CCSD(T)//ωB97X-D3(BJ) predicts that the gas-phase ion-pair formation e⁻ + MeCpH → MeCp⁺ + H⁻ + e⁻ (parent molecule: 1-methylcyclopentadiene) (remark: not checked against measurements; a ground state's spin is unsure) has a 0 K thermochemical limit for the reaction of 10.81 eV.
HSE06 on r2SCAN geometries gives an O atom (neighbours Ga at 1.87 Å (which has 5 O), Zn at 1.92 Å (4 O), Zn at 1.96 Å (4 O); 2.66 Å from the defect) at an O vacancy holding two H (charge +1; as two H on metals; the missing O was bonded to 1 Ga and 2 Zn; nearest metals Zn at 1.7 Å, Zn at 2.6 Å, Ga at 3.5 Å, Zn at 3.5 Å and Zn at 3.5 Å) in amorphous InGaZnO4 (remark: a learned potential made the glass; this form is never the stable one in HSE06) a ¹⁷O isotropic hfcc of -27.7 MHz, a smallest-magnitude principal component of the oxygen-17 hyperfine interaction of -16.5 MHz, a principal value of A(¹⁷O) with the second-largest magnitude of -16.5 MHz and a ¹⁷O hyperfine principal value (largest in magnitude) of -50.3 MHz.
transition-state theory on optB88-vdW//r2SCAN+rVV10 gives the reaction [C5H4N]* + MoF6 → F* + [C5H4N]MoF5* at a full inhibitor layer of pyridine (bound by pyridine → C5H4N* + ½ H2; 4.7 per nm²) on bare W(110) (1.48 nm² cell, gas at 10 Pa) (remark: not checked against measurements; each molecule is taken to wait as the bound ion; no saddle was found; the adsorbed precursor is ionized, so this holds only at about one per cell; the product can fall back, so it assumes a further step that takes 1 s; the products lie above the transition state; with estimated vibrations) a log10(net TOF / s⁻¹) at 250 °C, without competing reactions of -10.5, a log10(net TOF / s⁻¹) at 400 °C, without competing reactions of -8.4 and a log10(net TOF / s⁻¹) at 550 °C, without competing reactions of -7.3.
r²SCAN predicts that a Zn atom (neighbours O at 1.87, 1.95, 1.96 and 2.01 Å; nearest metal Zn at 2.88 Å; 2.41 Å from the defect) at an O vacancy (charge +1; the missing O was bonded to 4 Zn; nearest metals Zn at 1.8 Å, Zn at 1.9 Å, Zn at 2.4 Å, Zn at 3.0 Å and Zn at 3.1 Å) in amorphous Ga-Zn mixed oxide with a molar Ga-to-Zn ratio of 1:5 (remark: not checked against measurements; a learned potential made the glass; the isotropic part lacks core polarization; this form is never the stable one in HSE06) has an a_iso(⁶⁷Zn) of -7.6 MHz, a smallest-magnitude principal value of the ⁶⁷Zn hyperfine tensor of -6.8 MHz, a zinc-67 principal hyperfine parameter A of intermediate magnitude of -7.4 MHz and a ⁶⁷Zn hyperfine coupling Azz (largest-magnitude principal value) of -8.7 MHz.
LAK on r2SCAN geometries predicts that an O atom (bonded to 1 Ga and 3 Zn; 3.97 Å from the defect) at interstitial H (charge -1; as a hydroxyl; nearest metals Ga at 2.4 Å, Zn at 2.5 Å, Zn at 2.6 Å, Zn at 2.7 Å and Ga at 2.9 Å) in amorphous In-Ga-Zn oxide (In:Ga:Zn = 1:3:6) (remark: such values missed their lab check; a learned potential made the glass; metals trap two of the electrons, and in HSE06 such forms are almost never as stable as charge +1; includes a lasting rearrangement of the glass) has a ¹⁷O NMR quadrupolar coupling parameter C_Q of 2.74 MHz.
RPBE + Boltzmann transport with electron-phonon scattering gives rock-salt YS (Fm-3m) (remark: the same calculation in r2SCAN missed its lab check on Hall coefficients for a constant mean free path) a low-field ordinary Hall constant at 295 K (positive if hole-like) of -2.45 ×10⁻¹⁰ m³/C and a phonon-limited μH(295 K) of 8.1 cm²/Vs.
r²SCAN predicts that the point defect Zn_C in 4H-carborundum (lattice site of multiplicity 2 and Wyckoff letter b, bonded to 4 Si, bond lengths averaging 1.88 Å) has a Q_Bader(Zn), q = +4 of 0.17 e, a Q_Bader(Zn), q = +3 of -0.22 e, a Q_Bader(Zn), q = -1 of -0.94 e and a Q_Bader(Zn), q = -2 of -1.06 e.
ωB97M-V/SMD//B3LYP-D4 with 12 explicit outer waters predicts that aqueous [MgF(H2O)5]⁺ (octahedral, singlet) has a total outer-water charge (IAO) of 0.27 e.